Calculated properties

* MgF2(110), reaction Mg(Me2amd)2* → Mg vacancy + Mg(Me2amd)2(g) (Me2amd = N,N'-dimethylacetamidinate) at a top Mg atom (originally bonded to 5 F), 1.58 nm² cell: RPBE//r2SCAN+rVV10 (remark: not checked against measurements; a state may be metastable; crowded by its periodic images) energy required for desorption of the etch product 0.54 eV
* Ir deposition on an Ir(100) substrate by thermal ALD with sequential exposures to Ir(CH2CHCH2)3 and then NH3, doses: 10 Pa for 2 s then 100 Pa for 10 s, with 5 s purges: a mean-field microkinetic model on optB88-vdW//rev-vdW-DF2 (worse than guessing on published processes) (remark: this model missed its lab check; the model has no sink for the precursor's carbon, so any that stays limits growth; saturation is unsure, as dense layers rebuild the surface) onset temperature of the ALD window in a scan from 50 to 400 °C 375 °C
* clean β-Ga2O3(010) slab, ordered monolayer of the phosphonic acid C18H39O3P (R-PO(OH)2 → RPO3H* + H*, R = octadecyl, H* on a surface anion): rev-vdW-DF2 (remark: this kind of calculation missed its lab check; at one density or more, protons moved, so the layer isn't quite the equation's product; at one density or more, includes a rearrangement of the surface) grafting density σ with minimum energy per molecule (σ = 1.46, 2.91 or 4.37) 1.46 molecules/nm²
* a-In–Ga–Zn–O with cation ratio In:Ga:Zn = 3:1:2, O atom (of a hydroxyl; neighbours Zn at 2.11 Å (which has 4 O), In at 2.17 Å (5 O), In at 2.34 Å (6 O); H at 0.980 Å; 0.98 Å from the defect) at interstitial H (charge +1; as a hydroxyl; nearest metals Zn at 2.4 Å, In at 2.5 Å, Zn at 2.7 Å, In at 2.8 Å and Ga at 2.8 Å): LAK on r2SCAN geometries (remark: such values missed their lab check; a learned potential made the glass) electric quadrupole coupling constant C_Q of the O-17 nucleus -5.91 MHz, asymmetry parameter η of the electric field gradient tensor 0.60
* low-cristobalite SiO2(101) (single-silanol coverage: 4.9 nm⁻²), band of the symmetric C-H stretch of CH3 bonded to C (mixed with the antisymmetric C-H stretch of CH3 bonded to N; one mode per cell) at the reacting site before the step O-Hf(NEtMe)(OH)2* + H2O → O-Hf(OH)3* + HNEtMe (earlier: Hf(NEtMe)4 binds at O-H and loses NEtMe as HNEtMe, then H2O replaces the grafted group's NEtMe with OH, releasing HNEtMe (twice)), 1.6 nm² cell: r2SCAN+rVV10 (remark: such values missed their lab check in r2SCAN+rVV10) harmonic frequency ω 3018 1/cm, anharmonic vibrational frequency in the Morse approximation 2889 1/cm
* zinc telluride (ZnTe), vacancy on the Te sublattice neighboring a N-for-Te substitution, charge +1, Cs symmetry, local vibrational mode: the 3rd highest of 6 found about its light atoms, mainly a stretch of Zn-N: DFT-r2SCAN (remark: the structure may be metastable in r2SCAN; further local modes may be missing) proportion of the vibrational mode's kinetic energy localised on the nitrogen of the defect 0.91, kinetic energy fraction of the mode localized on a Zn neighbor at 2.01 Å from the defect N 0.06, displacement angle θ relative to ⟨111⟩ (defect N) 9 deg
* a-In–Ga–Zn–O with cation ratio In:Ga:Zn = 5:1:6, In atom (with a share of the trapped electrons; neighbours O at 2.10, 2.11, 2.23 and 2.25 Å; nearest metal In at 2.88 Å; 2.35 Å from the defect) at an O vacancy with one H 2.5 Å away (charge -1; as H on metal; the missing O was bonded to 3 In; the metals nearest to the vacant site are In at 1.9 Å, In at 2.2 Å, In at 2.4 Å, In at 2.5 Å and Ga at 3.6 Å): HSE06 ΔSCF on r2SCAN geometries (remark: not checked against measurements; a learned potential made the glass; it may ionize in a larger cell; metals trap two of the electrons, and in HSE06 such forms are almost never as stable as charge +1; includes a lasting rearrangement of the glass; without the cell's charged background, about 0.2 eV higher per unit of positive charge) XPS chemical shift ΔE_b of the In 3d level relative to its mean in the defect-free film -0.15 eV
* Si3N4/GaN system (polar GaN orientations), Ga atom (bonded to 3 N at 1.86 to 1.87 Å; 2.4 Å from the defect's centre; 5.7 Å into the GaN from the interface at the Ga face (0001) of GaN) at an N vacancy (charge +3; 6.0 Å into the GaN from the interface at the N face (000-1) of GaN) in a stack: DFT-HSE06 (remark: one small model of the interface) q_IAO(Ga) in the ground state 0.88 e